Calculated properties

amorphous Ga2O3, O atom (bonded to 3 Ga; 2.84 Å from the defect) at an O vacancy holding two H (charge +2; as one H on metal and a hydroxyl; the missing O was bonded to 3 Ga; nearest metals Ga at 1.7 Å, Ga at 2.1 Å, Ga at 2.9 Å, Ga at 3.3 Å and Ga at 3.4 Å) by r²SCAN (remark: not checked against measurements; a learned potential made the glass; without the cell's charged background, about 0.2 eV higher per unit of positive charge; with the core hole its sign may differ) → initial-state O 1s core-level shift (CLS) from the mean O binding energy in the defect-free film 0.49 eV, initial-state chemical shift of the O 1s XPS binding energy from the same atom's defect-free value 0.14 eV
amorphous oxide of In and Ga in the atomic ratio 1:2, O atom (bonded to 1 In and 2 Ga; 2.75 Å from the defect) at an O vacancy holding one H (charge +1; as H on metal; the missing O was bonded to 3 Ga; nearest metals Ga at 1.9 Å, Ga at 2.3 Å, Ga at 2.7 Å, Ga at 2.9 Å and Ga at 2.9 Å) by r²SCAN (remark: not checked against measurements; a learned potential made the glass; without the cell's charged background, about 0.2 eV higher per unit of positive charge; with the core hole its sign may differ) → initial-state O 1s core-level shift (CLS) from the mean O binding energy in the defect-free film -0.01 eV, initial-state chemical shift of the O 1s XPS binding energy from the same atom's defect-free value 0.16 eV
a-InGaZnO (In:Ga:Zn = 2:3:1), O atom (bonded to 1 In and 2 Ga; 2.33 Å from the defect) at an O vacancy (charge +2; the missing O was bonded to 4 In; nearest metals In at 2.2 Å, In at 2.4 Å, In at 2.6 Å, Ga at 2.7 Å and In at 2.8 Å) by r²SCAN (remark: not checked against measurements; a learned potential made the glass; without the cell's charged background, about 0.2 eV higher per unit of positive charge; with the core hole its sign may differ) → initial-state O 1s core-level shift (CLS) from the mean O binding energy in the defect-free film 0.23 eV, initial-state chemical shift of the O 1s XPS binding energy from the same atom's defect-free value 0.57 eV
amorphous oxide of Ga and Zn in the atomic ratio 1:2, O atom (bonded to 2 Ga and 2 Zn; 3.90 Å from the defect) at an O vacancy holding one H (charge +1; as H on metal; the missing O was bonded to 1 Ga and 2 Zn; nearest metals Ga at 1.8 Å, Zn at 1.9 Å, Zn at 2.6 Å, Zn at 3.4 Å and Ga at 3.4 Å) by r²SCAN (remark: not checked against measurements; a learned potential made the glass; without the cell's charged background, about 0.2 eV higher per unit of positive charge; with the core hole its sign may differ) → initial-state O 1s core-level shift (CLS) from the mean O binding energy in the defect-free film 0.32 eV, initial-state chemical shift of the O 1s XPS binding energy from the same atom's defect-free value -0.02 eV
amorphous oxide of Ga and Zn in the atomic ratio 5:1, O atom (bonded to 3 Ga; 3.23 Å from the defect) at interstitial H (charge -1; as a hydroxyl; nearest metals Ga at 2.5 Å, Zn at 2.6 Å, Ga at 2.7 Å, Zn at 2.8 Å and Ga at 3.0 Å) by r²SCAN (remark: not checked against measurements; a learned potential made the glass; metals trap two of the electrons; without the cell's charged background, about 0.2 eV higher per unit of positive charge; with the core hole its sign may differ) → initial-state O 1s core-level shift (CLS) from the mean O binding energy in the defect-free film -0.45 eV, initial-state chemical shift of the O 1s XPS binding energy from the same atom's defect-free value -0.22 eV
a-InGaZnO (In:Ga:Zn = 3:2:1), O atom (bonded to 1 In, 1 Ga and 1 Zn; 3.07 Å from the defect) at an O vacancy (charge +2; the missing O was bonded to 4 In; nearest metals In at 2.2 Å, In at 2.4 Å, In at 2.5 Å, In at 2.5 Å and In at 3.0 Å) by r²SCAN (remark: not checked against measurements; a learned potential made the glass; without the cell's charged background, about 0.2 eV higher per unit of positive charge; with the core hole its sign may differ) → initial-state O 1s core-level shift (CLS) from the mean O binding energy in the defect-free film -0.30 eV, initial-state chemical shift of the O 1s XPS binding energy from the same atom's defect-free value 0.37 eV
amorphous oxide of Ga and Zn in the atomic ratio 2:1, O atom (bonded to 2 Ga and 2 Zn; 2.74 Å from the defect) at an O vacancy holding one H (charge -1; as H on metal; the missing O was bonded to 3 Ga; nearest metals Ga at 1.5 Å, Ga at 1.7 Å, Ga at 2.1 Å, Zn at 3.6 Å and Ga at 3.6 Å) by r²SCAN (remark: not checked against measurements; a learned potential made the glass; metals trap two of the electrons; without the cell's charged background, about 0.2 eV higher per unit of positive charge; with the core hole its sign may differ) → initial-state O 1s core-level shift (CLS) from the mean O binding energy in the defect-free film -0.09 eV, initial-state chemical shift of the O 1s XPS binding energy from the same atom's defect-free value -0.04 eV
amorphous oxide of In and Zn in the atomic ratio 2:1, O atom (bonded to 2 In and 2 Zn; 3.52 Å from the defect) at an O vacancy (charge 0; the missing O was bonded to 2 In and 1 Zn; nearest metals In at 1.5 Å, In at 1.9 Å, Zn at 2.1 Å, Zn at 3.6 Å and In at 3.6 Å) by r²SCAN (remark: not checked against measurements; a learned potential made the glass; includes a lasting rearrangement of the glass; with the core hole its sign may differ) → initial-state O 1s core-level shift (CLS) from the mean O binding energy in the defect-free film -0.17 eV, initial-state chemical shift of the O 1s XPS binding energy from the same atom's defect-free value -0.10 eV
a-InGaZnO (In:Ga:Zn = 10:1:1), O atom (bonded to 3 In and 1 Zn; 2.88 Å from the defect) at an O vacancy (charge 0; the missing O was bonded to 3 In and 1 Ga; nearest metals Ga at 1.5 Å, In at 2.2 Å, In at 2.2 Å, In at 2.8 Å and In at 3.6 Å) by r²SCAN (remark: not checked against measurements; a learned potential made the glass; the structure isn't a minimum in HSE06; includes a lasting rearrangement of the glass; with the core hole its sign may differ) → initial-state O 1s core-level shift (CLS) from the mean O binding energy in the defect-free film 0.41 eV, initial-state chemical shift of the O 1s XPS binding energy from the same atom's defect-free value -0.05 eV
amorphous In-Zn oxide (In:Zn = 1:5), O atom (bonded to 3 Zn; 2.83 Å from the defect) at interstitial H (charge -1; as a hydroxyl; nearest metals Zn at 2.4 Å, Zn at 2.4 Å, In at 2.6 Å, Zn at 2.7 Å and In at 2.9 Å) by r²SCAN (remark: not checked against measurements; a learned potential made the glass; it may ionize in a larger cell; metals trap two of the electrons, and in HSE06 such forms are almost never as stable as charge +1; without the cell's charged background, about 0.2 eV higher per unit of positive charge; with the core hole its sign may differ) → initial-state O 1s core-level shift (CLS) from the mean O binding energy in the defect-free film -0.51 eV, initial-state chemical shift of the O 1s XPS binding energy from the same atom's defect-free value 0.18 eV
amorphous oxide of Ga and Zn in the atomic ratio 1:5, O atom (bonded to 1 Ga and 3 Zn; 2.86 Å from the defect) at interstitial H (charge -1; as H on metal; nearest metals Zn at 1.6 Å, Zn at 1.8 Å, Zn at 3.1 Å, Zn at 3.2 Å and Ga at 3.3 Å) by r²SCAN (remark: not checked against measurements; a learned potential made the glass; usually not the lowest form at this charge; without the cell's charged background, about 0.2 eV higher per unit of positive charge; with the core hole its sign may differ) → initial-state O 1s core-level shift (CLS) from the mean O binding energy in the defect-free film -0.22 eV, initial-state chemical shift of the O 1s XPS binding energy from the same atom's defect-free value 0.23 eV
amorphous oxide of In and Ga in the atomic ratio 1:1, O atom (bonded to 1 In and 2 Ga; to 1 In and 3 Ga without the defect; 3.82 Å from the defect) at interstitial H (charge -1; as a hydroxyl; nearest metals Ga at 2.4 Å, In at 2.5 Å, In at 2.6 Å, Ga at 2.6 Å and Ga at 2.8 Å) by r²SCAN (remark: not checked against measurements; a learned potential made the glass; it may ionize in a larger cell; metals trap two of the electrons, and in HSE06 such forms are almost never as stable as charge +1; includes a lasting rearrangement of the glass; without the cell's charged background, about 0.2 eV higher per unit of positive charge; with the core hole its sign may differ) → initial-state O 1s core-level shift (CLS) from the mean O binding energy in the defect-free film -0.41 eV, initial-state chemical shift of the O 1s XPS binding energy from the same atom's defect-free value 0.03 eV
a-InGaZnO (In:Ga:Zn = 1:3:2), O atom (bonded to 2 In, 1 Ga and 1 Zn; 3.37 Å from the defect) at an O vacancy (charge +2; the missing O was bonded to 2 Ga; nearest metals Ga at 1.6 Å, Ga at 2.7 Å, Zn at 2.8 Å, Ga at 3.1 Å and In at 3.5 Å) by r²SCAN (remark: not checked against measurements; a learned potential made the glass; includes a lasting rearrangement of the glass; without the cell's charged background, about 0.2 eV higher per unit of positive charge; with the core hole its sign may differ) → initial-state O 1s core-level shift (CLS) from the mean O binding energy in the defect-free film 0.08 eV, initial-state chemical shift of the O 1s XPS binding energy from the same atom's defect-free value -0.01 eV
amorphous oxide of In and Ga in the atomic ratio 1:5, O atom (bonded to 3 Ga; 2.82 Å from the defect) at an O vacancy (charge +2; the missing O was bonded to 3 Ga; nearest metals Ga at 2.0 Å, Ga at 2.0 Å, Ga at 2.3 Å, Ga at 2.8 Å and Ga at 3.0 Å) by r²SCAN (remark: not checked against measurements; a learned potential made the glass; without the cell's charged background, about 0.2 eV higher per unit of positive charge; with the core hole its sign may differ) → initial-state O 1s core-level shift (CLS) from the mean O binding energy in the defect-free film 0.22 eV, initial-state chemical shift of the O 1s XPS binding energy from the same atom's defect-free value 0.43 eV
amorphous In-Ga-Zn oxide (In:Ga:Zn = 3:1:2), O atom (bonded to 3 In and 1 Ga; to 2 In and 2 Ga without the defect; 3.57 Å from the defect) at an O vacancy (charge +2; the missing O was bonded to 2 In, 1 Ga and 1 Zn; nearest metals In at 1.9 Å, Ga at 2.0 Å, In at 2.6 Å, In at 2.9 Å and Zn at 3.2 Å) by r²SCAN (remark: not checked against measurements; a learned potential made the glass; includes a lasting rearrangement of the glass; without the cell's charged background, about 0.2 eV higher per unit of positive charge; with the core hole its sign may differ) → initial-state O 1s core-level shift (CLS) from the mean O binding energy in the defect-free film -0.11 eV, initial-state chemical shift of the O 1s XPS binding energy from the same atom's defect-free value -0.22 eV
amorphous InGaZnO4 quenched at 270 K/ps, O atom (bonded to 3 In and 1 Zn; 3.20 Å from the defect) at an O vacancy with one H 3.0 Å away (charge -1; as H on metal; the missing O was bonded to 1 In, 1 Ga and 1 Zn; the metals nearest to the vacant site are Zn at 1.6 Å, In at 2.0 Å, Ga at 2.5 Å, Zn at 3.1 Å and Zn at 3.5 Å) by r²SCAN (remark: not checked against measurements; a learned potential made the glass; it may ionize in a larger cell; metals trap two of the electrons, and in HSE06 such forms are almost never as stable as charge +1; includes a lasting rearrangement of the glass; without the cell's charged background, about 0.2 eV higher per unit of positive charge; with the core hole its sign may differ) → initial-state O 1s core-level shift (CLS) from the mean O binding energy in the defect-free film -0.21 eV, initial-state chemical shift of the O 1s XPS binding energy from the same atom's defect-free value -0.09 eV
amorphous In2O3, O atom (bonded to 3 In; 3.58 Å from the defect) at an O vacancy holding two H (charge 0; as two H on metals; the missing O was bonded to 3 In; nearest metals In at 2.2 Å, In at 2.3 Å, In at 2.4 Å, In at 3.2 Å and In at 3.2 Å) by r²SCAN (remark: not checked against measurements; a learned potential made the glass; with the core hole its sign may differ) → initial-state O 1s core-level shift (CLS) from the mean O binding energy in the defect-free film -0.49 eV, initial-state chemical shift of the O 1s XPS binding energy from the same atom's defect-free value 0.03 eV
amorphous oxide of In and Zn in the atomic ratio 5:1, O atom (bonded to 3 In and 1 Zn; 3.07 Å from the defect) at an O vacancy holding two H (charge +2; as one H on metal and a hydroxyl; the missing O was bonded to 2 In and 1 Zn; nearest metals Zn at 1.9 Å, In at 2.3 Å, In at 2.5 Å, Zn at 2.7 Å and In at 3.4 Å) by r²SCAN (remark: not checked against measurements; a learned potential made the glass; without the cell's charged background, about 0.2 eV higher per unit of positive charge; with the core hole its sign may differ) → initial-state O 1s core-level shift (CLS) from the mean O binding energy in the defect-free film 0.32 eV, initial-state chemical shift of the O 1s XPS binding energy from the same atom's defect-free value 0.01 eV
a-InGaZnO (In:Ga:Zn = 1:4:1), O atom (bonded to 1 In and 2 Ga; 3.48 Å from the defect) at interstitial H (charge -1; as a hydroxyl; nearest metals Ga at 2.4 Å, In at 2.7 Å, Ga at 3.0 Å, Ga at 3.3 Å and Ga at 3.4 Å) by r²SCAN (remark: not checked against measurements; a learned potential made the glass; metals trap two of the electrons, and in HSE06 such forms are almost never as stable as charge +1; includes a lasting rearrangement of the glass; without the cell's charged background, about 0.2 eV higher per unit of positive charge; with the core hole its sign may differ) → initial-state O 1s core-level shift (CLS) from the mean O binding energy in the defect-free film -0.24 eV, initial-state chemical shift of the O 1s XPS binding energy from the same atom's defect-free value 0.05 eV
amorphous Ga-Zn oxide (Ga:Zn = 1:1), O atom (bonded to 1 Ga and 3 Zn; 2.82 Å from the defect) at an O vacancy holding one H (charge +1; as H on metal; the missing O was bonded to 2 Ga and 1 Zn; nearest metals Ga at 1.5 Å, Ga at 2.1 Å, Zn at 2.3 Å, Ga at 3.3 Å and Ga at 3.4 Å) by r²SCAN (remark: not checked against measurements; a learned potential made the glass; without the cell's charged background, about 0.2 eV higher per unit of positive charge; with the core hole its sign may differ) → initial-state O 1s core-level shift (CLS) from the mean O binding energy in the defect-free film 0.07 eV, initial-state chemical shift of the O 1s XPS binding energy from the same atom's defect-free value 0.06 eV
amorphous oxide of In and Zn in the atomic ratio 1:3, O atom (neighbours Zn at 1.94 Å (which has 4 O), Zn at 1.96 Å (4 O), Zn at 2.01 Å (4 O), Zn at 2.01 Å (3 O); 2.4 Å from the defect) at an O vacancy (charge 0; the missing O was bonded to 2 In and 1 Zn; nearest metals Zn at 1.2 Å, In at 1.9 Å, In at 2.1 Å, Zn at 3.2 Å and Zn at 3.4 Å) by r²SCAN (remark: not checked against measurements; a learned potential made the glass; with the core hole its sign may differ) → initial-state O 1s core-level shift (CLS) from the mean O binding energy in the defect-free film 0.33 eV, initial-state chemical shift of the O 1s XPS binding energy from the same atom's defect-free value 0.43 eV
a-InGaZnO (In:Ga:Zn = 3:1:1), O atom (bonded to 3 In; 3.10 Å from the defect) at an O vacancy (charge +2; the missing O was bonded to 2 In and 2 Zn; nearest metals Zn at 2.2 Å, In at 2.5 Å, Zn at 2.6 Å, In at 2.7 Å and Zn at 3.6 Å) by r²SCAN (remark: not checked against measurements; a learned potential made the glass; without the cell's charged background, about 0.2 eV higher per unit of positive charge; with the core hole its sign may differ) → initial-state O 1s core-level shift (CLS) from the mean O binding energy in the defect-free film 0.01 eV, initial-state chemical shift of the O 1s XPS binding energy from the same atom's defect-free value 0.35 eV
a-InGaZnO (In:Ga:Zn = 2:1:2), O atom (bonded to 2 Ga and 2 Zn; 3.93 Å from the defect) at an O vacancy with one H 2.3 Å away (charge -1; as H on metal; the missing O was bonded to 2 In and 1 Zn; the metals nearest to the vacant site are In at 1.6 Å, In at 1.8 Å, Zn at 2.3 Å, Zn at 2.8 Å and Zn at 3.3 Å) by r²SCAN (remark: not checked against measurements; a learned potential made the glass; metals trap two of the electrons, and in HSE06 such forms are almost never as stable as charge +1; without the cell's charged background, about 0.2 eV higher per unit of positive charge; with the core hole its sign may differ) → initial-state O 1s core-level shift (CLS) from the mean O binding energy in the defect-free film 0.42 eV, initial-state chemical shift of the O 1s XPS binding energy from the same atom's defect-free value 0.07 eV
amorphous In-Ga-Zn oxide (In:Ga:Zn = 1:3:6), O atom (bonded to 1 In, 1 Ga and 1 Zn; 3.33 Å from the defect) at an O vacancy holding two H (charge +2; as one H on metal and a hydroxyl; the missing O was bonded to 3 In and 1 Zn; nearest metals In at 2.2 Å, In at 2.4 Å, Zn at 2.5 Å, In at 3.1 Å and In at 3.2 Å) by r²SCAN (remark: not checked against measurements; a learned potential made the glass; without the cell's charged background, about 0.2 eV higher per unit of positive charge; with the core hole its sign may differ) → initial-state O 1s core-level shift (CLS) from the mean O binding energy in the defect-free film -0.44 eV, initial-state chemical shift of the O 1s XPS binding energy from the same atom's defect-free value 0.06 eV